Computed values

Within r2SCAN, Co<sub>2</sub>Cu<sub>5</sub> in Immm is found to have a mean density of states in a window of roughly ±0.4 eV centred on E<sub>F</sub> of 0.595 states/eV per atom, a spin polarization near E<sub>F</sub> of -53.01 % and a maximum spin magnetic moment on a single atom of 1.941 μB.

Within MACE-MPA-0 (machine-learned potential), a neutral La-on-Au antisite in La<sub>2</sub>AuGe in P4/mmm (32 atoms per supercell, pure elements as reference) is found to have a defect formation enthalpy ΔH<sub>f</sub> of 1.8 eV.

Within HSE06, the (11-20) surface of TiIrGe in P-6m2 (8.5 Å film) is found to have a work function of 4.6 eV.

Within DD-PBE0, a neutral missing S atom (3-fold site) in Cs<sub>2</sub>CaCd<sub>2</sub>S<sub>4</sub> in C2/m (36-atom supercell) is found to have a calculated maximum gap around the Fermi energy of 3.181 eV and a calculated HOMO-LUMO gap of 3.181 eV.

Sr substituting for W in wolframite-type MgWO4 in P2/c (1 in 8) was studied in SOGGA11, where its total spin moment m<sub>s</sub> of the cell equals 4 μB and its maximum spin magnetic moment on a single atom equals 0.728 μB.

Within LAK, MgTl2SiSe4 in I-42m is found to have a harmonic average of the effective mass of holes over crystal directions of 0.688 mₑ.

Within OFR2, Ti<sub>3</sub>TaNb<sub>2</sub>Ge<sub>4</sub> in Amm2 (remark: doubtful: it includes the strain energy of another functional's geometry) is found to have a ΔH<sub>f</sub> of -0.6 eV atom⁻¹.

Within MACE-MPA-0 (machine-learned potential), FeIr<sub>2</sub> in C2/m (remark: not the ground state) is found to have a bulk modulus K of 255 GPa.

TiNbVIr in F-43m was studied in SOGGA, where its mean density of states in a window of roughly ±0.2 eV centred on E<sub>F</sub> equals 0.662 states/eV per atom and its average Fermi velocity equals 4.142 10⁵ m/s.

Within r²SCAN+rVV10, a neutral Sn vacancy in BaAgAuSnSe4 in C2 (32-atom cell) (remark: doubtful: the moment doesn't fit the electron count, so bands are partly filled on this k-mesh) is found to have a total spin moment m<sub>s</sub> of the cell of 0.750 μB and a maximum spin magnetic moment on a single atom of 0.240 μB.

Within r2SCAN, the (010) surface of Mn2B in Fddd (3.5 Å film) (remark: doubtful: the reference from which the result counts may be unsound) is found to have a specific surface energy of 2.1 J/m².

Within r²SCAN+D3(BJ), Hf<sub>3</sub>VS<sub>2</sub>Se<sub>6</sub> in Cm is found to have a calculated E<sub>gap</sub> of 0.0 eV.

The (100) surface of Mg<sub>3</sub>ZnO<sub>4</sub> in P4/nmm (slab thickness = 4.5 Å) was studied in HSE06, where its IP equals 4.8 eV.

Nb-site Sc (site 2 of 3) in Nb<sub>3</sub>WS<sub>8</sub> in Cm (sublattice concentration 1/9) was studied in rVV10, where its mean density of states in a window of roughly ±0.4 eV centred on E<sub>F</sub> equals 0.514 states/eV per atom.

AuAg<sub>4</sub>Ga in Amm2 was studied in r²SCAN+SOC, where its mean density of states in a window of roughly ±0.4 eV centred on E<sub>F</sub> equals 0.254 states/eV per atom.

Within r²SCAN+D3(BJ)-ATM, the (10-11) surface of V<sub>4</sub>C<sub>3</sub> in R-3m (slab thickness = 12.5 Å) is found to have a work function of 4.8 eV.

Pt-site Cu (site 2 of 4) in Hf<sub>2</sub>Pt<sub>9</sub>Zn in P4/mmm (sublattice concentration 1/18) was studied in r2SCAN, where its energy of substitution equals 0.7 eV.

Within optB88-vdW, the (110) surface of rocksalt stannous selenide in Fm-3m (slab thickness = 8.4 Å) is found to have a specific surface energy of 0.3 J/m².

Within PBEsol, the (101) surface of β-silver tetraiodocadmate in I-42m (slab thickness = 22.7 Å) is found to have an electron affinity of 4.0 eV.

A neutral N vacancy (next to 1 In, 1 Sc and 4 Y) in Y2ScInN4 in Cmmm (32-atom cell, from the pure elements) was studied in r2SCAN, where its defect formation enthalpy ΔH<sub>f</sub> equals 3.5 eV.

Within optB88-vdW, B-site F in CuBC<sub>4</sub>N<sub>4</sub> (copper(I) tetracyanoborate) in P-43m (sublattice concentration 1/4) (remark: doubtful: a label or description may not fit the structure that was computed) is found to have a calculated maximum gap around the Fermi energy of 1.679 eV and a calculated HOMO-LUMO gap of 1.679 eV.

The (110) surface of NiCuAl<sub>2</sub> in Fm-3m (slab thickness = 6.2 Å) was studied in r²SCAN+rVV10 (remark: doubtful), where its mean density of states in a window of roughly ±0.2 eV centred on E<sub>F</sub> equals 0.417 states/eV per atom.

A neutral Ti vacancy in TiMnRh2 in P4/mmm (32-atom cell, from the pure elements) was studied in MACE-MPA-0 (machine-learned potential), where its defect formation enthalpy ΔH<sub>f</sub> equals 2.6 eV.

Within HSE12s, the (001) surface of GdVO4 in I41/a (8.5 Å film) is found to have a magnetic moment of 1.2 Bohr magnetons per atom.

The (010) surface of Sr<sub>3</sub>Ga<sub>4</sub> in Immm (slab thickness = 9.4 Å) was studied in r2SCAN, where its nearest-neighbor distance averaged over all atoms equals 2.829 angstrom, its separation of the film's two opposite outermost atomic planes equals 7.261 angstrom and its smallest interatomic separation equals 2.488 angstrom.

The (110) surface of HfZrSi<sub>2</sub> in P4/mmm (slab thickness = 13.3 Å) was studied in r2SCAN, where its work function equals 4.6 eV.

Within r2SCAN, Sb-site Au in Cu<sub>3</sub>SbS<sub>4</sub> in Pmn2<sub>1</sub> (sublattice concentration 1/4) is found to have a mean density of states in a window of roughly ±0.4 eV centred on E<sub>F</sub> of 0.388 states/eV per atom.

Sr<sub>2</sub>Mg<sub>3</sub>CdSb<sub>2</sub>Bi<sub>2</sub> in Cm was studied in r2SCAN, where its average distance d<sub>avg</sub> from Mg to the 4 nearest atoms equals 2.915 angstrom and its average distance d<sub>avg</sub> from Cd to the 4 nearest atoms equals 2.942 angstrom.

Mn-site Cr (site 1 of 2) in Mn<sub>2</sub>FeTaO<sub>6</sub> in R3 (sublattice concentration 1/8) was studied in r2SCAN, where its energy of substitution equals -0.2 eV.

A 2D sheet of PbBi<sub>2</sub>Po<sub>4</sub> in R-3m (2 layers thick) was studied in rVV10, where its IP equals 5.0 eV.

Within r2SCAN, Pd substituting for Au in ZrAuAl2 in P4/mmm (1 in 8) is found to have a mean density of states in a window of roughly ±0.4 eV centred on E<sub>F</sub> of 0.384 states/eV per atom.

Within WC, a sheet of Al2TeSe (remark: doubtful: it includes the strain energy of another functional's geometry) is found to have an enthalpy of mixing from the two-dimensional end members AlTe and AlSe of the same structure type of 11.98 meV per atom.